[HSE] NaAgTlAlS4 in I-4: formation energy = -0.75 eV per atom
[rVV10] trigonal Nb₂Sn₂S₇Se in P3m1 (remark: doubtful: it includes the strain energy of another functional's geometry): formation energy = -0.61 eV per atom
[GGA-PBEsol] triclinic CaC₂ in P1̄, started as P-1 (form 1): formation energy = 0.07 eV per atom; vs expt.: CaC2 (α): formation enthalpy = -62.76 kJ/mol (298 K)
[rVV10] orthorhombic Hf₃Ta₅N₈ in Amm2 (remark: doubtful: it includes the strain energy of another functional's geometry): formation energy = -1.29 eV per atom